## AlGa3N2As2 (Fmm2)
WC results
remark: doubtful: it includes the strain energy of another functional's geometry
mixing energy relative to Ga2NAs and Al2NAs in the P-4m2 structure: -4.311 meV atom⁻¹